a 4-layer stack of GaSe in AbbA CaaC BccB CbbC stacking (sites lettered from the bottom, anions in capitals) was studied in LDA (remark: not checked against measurements), where its VBM relative to the vacuum level above equals -5.311 eV and its vacuum-aligned CBM (top-side vacuum reference) equals -4.111 eV.
a bilayer of GaSe-type Ga2SSe (S-Ga-Ga-Se from the bottom) on H-MoTe2 in AbA BccB stacking (sites lettered from the bottom, anions in capitals, strained to a common lattice) was studied in optB86b-vdW (remark: not checked against measurements), where its VBM relative to the vacuum level above equals -4.930 eV and its vacuum-aligned CBM (top-side vacuum reference) equals -3.943 eV.
SnSSe (S/Sn/Se, bottom to top) atop monolayer HfSe2, AbC AcB stacking (sites lettered from the bottom, anions in capitals, strained to a common lattice) was studied in LDA (remark: not checked against measurements; rough, as the gap is nearly or fully closed), where its VBM relative to the vacuum level above equals -5.345 eV and its vacuum-aligned CBM (top-side vacuum reference) equals -5.297 eV.
Within optB86b-vdW, a bilayer of H-WSTe (S-W-Te from the bottom) on H-WSTe (Te-W-S from the bottom) in AbA CbC stacking (sites lettered from the bottom, anions in capitals) (remark: not checked against measurements) is found to have a VBM relative to the vacuum level above of -3.737 eV and a vacuum-aligned CBM (top-side vacuum reference) of -3.302 eV.
a HfSSe (S-Hf-Se from the bottom) on HfSe2 bilayer with the HfSe2 layer on AbC and the HfSSe layer on BcA sites (sites lettered from the bottom, anions in capitals, strained to a common lattice) was studied in r²SCAN+rVV10 (remark: not checked against measurements), where its vacuum-aligned VBM at Γ (upper-side vacuum) equals -5.897 eV, its layer-projected weight of the valence band maximum (VBM) on layer 1 from the bottom equals 99 %, its layer-projected weight of the valence band maximum (VBM) on layer 2 from the bottom equals 1 %, its E_CBM(M) − E_vac (top side) equals -5.163 eV, its contribution of layer 1 from the bottom to the conduction band minimum equals 66 % and its contribution of layer 2 from the bottom to the conduction band minimum equals 34 %.
Within r²SCAN+rVV10, parallel bilayer GaS with AbbA BccB stacking (at -2% biaxial strain, sites lettered from the bottom, anions in capitals) (remark: not checked against measurements) is found to have an E_VBM relative to the top-surface vacuum level, at k = Γ + 0.20(K − Γ) of -6.338 eV, a layer-projected weight of the valence band maximum (VBM) on layer 1 from the bottom of 49 %, a layer-projected weight of the valence band maximum (VBM) on layer 2 from the bottom of 51 %, an E_CBM(M) − E_vac (top side) of -3.762 eV, a contribution of layer 1 from the bottom to the conduction band minimum of 49 % and a contribution of layer 2 from the bottom to the conduction band minimum of 51 %.
a bilayer of GaSe-type Ga2SeTe (Se-Ga-Ga-Te from the bottom) on ZrSe2 in AbC BaaB stacking (sites lettered from the bottom, anions in capitals, strained to a common lattice) was studied in HSE06 on r²SCAN+rVV10 geometries (remark: not checked against measurements), where its vacuum-aligned VBM at Γ (upper-side vacuum) equals -5.322 eV, its layer-projected weight of the valence band maximum (VBM) on layer 1 from the bottom equals 0.00 %, its layer-projected weight of the valence band maximum (VBM) on layer 2 from the bottom equals 100 %, its E_CBM(M) − E_vac (top side) equals -4.665 eV, its contribution of layer 1 from the bottom to the conduction band minimum equals 99 % and its contribution of layer 2 from the bottom to the conduction band minimum equals 1 %.
Within HSE06 on r²SCAN+rVV10 geometries, a bilayer of WSiGeN4 (N-Si-N-W-N-Ge-N from the bottom) in AbBcBbA BcCaCcB stacking (sites lettered from the bottom, anions in capitals) (remark: not checked against measurements) is found to have a vacuum-aligned VBM at Γ (upper-side vacuum) of -5.840 eV, a layer-projected weight of the valence band maximum (VBM) on layer 1 from the bottom of 2 %, a layer-projected weight of the valence band maximum (VBM) on layer 2 from the bottom of 98 %, a conduction band minimum at K relative to the top vacuum level of -4.037 eV, a contribution of layer 1 from the bottom to the conduction band minimum of 100 % and a contribution of layer 2 from the bottom to the conduction band minimum of 0.00 %.
a bilayer of GaSe-type GaInS2 (S-Ga-In-S from the bottom) on SnS2 in AbC AccA stacking (sites lettered from the bottom, anions in capitals, strained to a common lattice) was studied in r²SCAN+rVV10 (remark: not checked against measurements), where its E_VBM relative to the top-surface vacuum level, at k = Γ + 0.28(K − Γ) equals -6.806 eV, its layer-projected weight of the valence band maximum (VBM) on layer 1 from the bottom equals 8 %, its layer-projected weight of the valence band maximum (VBM) on layer 2 from the bottom equals 92 %, its E_CBM(M) − E_vac (top side) equals -5.600 eV, its contribution of layer 1 from the bottom to the conduction band minimum equals 97 % and its contribution of layer 2 from the bottom to the conduction band minimum equals 3 %.
Within r²SCAN+rVV10, a SnSSe (Se-Sn-S from the bottom) on ZrS2 bilayer with the ZrS2 layer on AbC and the SnSSe layer on BcA sites (sites lettered from the bottom, anions in capitals, strained to a common lattice) (remark: not checked against measurements) is found to have a vacuum-aligned VBM at Γ (upper-side vacuum) of -6.582 eV, a layer-projected weight of the valence band maximum (VBM) on layer 1 from the bottom of 0.00 %, a layer-projected weight of the valence band maximum (VBM) on layer 2 from the bottom of 100 %, an E_CBM(M) − E_vac (top side) of -5.629 eV, a contribution of layer 1 from the bottom to the conduction band minimum of 84 % and a contribution of layer 2 from the bottom to the conduction band minimum of 16 %.
ZrSSe (S/Zr/Se, bottom to top) atop monolayer SnSe2, AbC BaC stacking (sites lettered from the bottom, anions in capitals, strained to a common lattice) was studied in rev-vdW-DF2 with spin-orbit coupling (remark: not checked against measurements), where its vacuum-aligned VBM at Γ (upper-side vacuum) equals -5.986 eV, its layer-projected weight of the valence band maximum (VBM) on layer 1 from the bottom equals 74 %, its layer-projected weight of the valence band maximum (VBM) on layer 2 from the bottom equals 26 %, its E_CBM(M) − E_vac (top side) equals -5.467 eV, its contribution of layer 1 from the bottom to the conduction band minimum equals 91 % and its contribution of layer 2 from the bottom to the conduction band minimum equals 9 %.
Within HSE06 on r²SCAN+rVV10 geometries, a bilayer of GaSe-type Ga2SSe (S-Ga-Ga-Se from the bottom) on PtSe2 in AbC BccB stacking (sites lettered from the bottom, anions in capitals, strained to a common lattice) (remark: not checked against measurements) is found to have a vacuum-aligned VBM at Γ (upper-side vacuum) of -5.808 eV, a layer-projected weight of the valence band maximum (VBM) on layer 1 from the bottom of 100 %, a layer-projected weight of the valence band maximum (VBM) on layer 2 from the bottom of 0.00 %, a CBM energy vs. the upper vacuum level (at 0.44 of Γ→M) of -3.871 eV, a contribution of layer 1 from the bottom to the conduction band minimum of 97 % and a contribution of layer 2 from the bottom to the conduction band minimum of 3 %.
Within rev-vdW-DF2 with spin-orbit coupling, AlSe/SnS2 bilayer with AlSe in the GaSe structure on top, antiparallel, AbC AccA stacking (sites lettered from the bottom, anions in capitals, strained to a common lattice) (remark: not checked against measurements) is found to have an E_VBM relative to the top-surface vacuum level, at k = Γ + 0.31(K − Γ) of -5.991 eV, a layer-projected weight of the valence band maximum (VBM) on layer 1 from the bottom of 10 %, a layer-projected weight of the valence band maximum (VBM) on layer 2 from the bottom of 90 %, an E_CBM(M) − E_vac (top side) of -5.337 eV, a contribution of layer 1 from the bottom to the conduction band minimum of 97 % and a contribution of layer 2 from the bottom to the conduction band minimum of 3 %.